KLiSe (P4/nmm), neutral V_{Se} center, Se-rich | r2SCAN | defect formation energy (no ionic relaxation): 5.09 eV | Δμ_tot: 0.0 Bohr magnetons
B-Ta2O5, neutral V_{O} center, site 8f at 0.11 0.45 0.98, O-rich | r2SCAN | defect formation energy (no ionic relaxation): 6.88 eV | Δμ_tot: 0.0 Bohr magnetons
Ba2US6 (P42/nmc), neutral V_{S} center, site 8g at 0.25 0.56 0.42, S-rich | r2SCAN+rVV10 | defect formation energy (no ionic relaxation): 0.99 eV | Δμ_tot: 0.0 Bohr magnetons
LuTa7O19 (P-6c2), neutral V_{Ta} center, site 12l at 0.03 0.33 0.16, Ta-rich | r2SCAN | defect formation energy (no ionic relaxation): 20.46 eV | Δμ_tot: 1 Bohr magnetons
alphaII-VO(PO4), neutral Vac_{O} center, site 2c at 0.25 0.25 0.67, O-rich | r2SCAN+rVV10 | defect formation energy (no ionic relaxation): 3.64 eV | Δμ_tot: 2 Bohr magnetons
Mo6Fe7 (R-3m), neutral Mo vacancy, site 6c at 0 0 0.45, Mo-rich | r2SCAN | defect formation energy (no ionic relaxation): 2.61 eV | Δμ_tot: 2.2 Bohr magnetons
K2Ga3 (I4/mmm), neutral V_{K} center, site 4e at 0 0 0.39, K-rich | r2SCAN | defect formation energy (no ionic relaxation): 0.94 eV
Ca10Al6Ge9 (R-3m), neutral Al vacancy, site 18h at 0.07 0.93 0.64, Al-rich | r2SCAN | defect formation energy (no ionic relaxation): 1.47 eV
SrTeO3 (P21/c), neutral O vacancy, site 4e at 0.22 0.03 0.94, O-rich | r2SCAN | defect formation energy (no ionic relaxation): 3.50 eV | Δμ_tot: 0.0 Bohr magnetons
NiTi3S6 (R-3), neutral V_{Ni} center, Ni-rich | r2SCAN | defect formation energy (no ionic relaxation): 0.59 eV | Δμ_tot: -0.2 Bohr magnetons
Ba3V4O13 (C2/c), neutral Vac_{V} center, site 8f at 0.09 0.19 -0.0, V-rich | r2SCAN | defect formation energy (no ionic relaxation): 16.71 eV | Δμ_tot: 1 Bohr magnetons
BaAlGe (P-6m2), neutral V_{Al} center, Al-rich | r2SCAN | defect formation energy (no ionic relaxation): 1.13 eV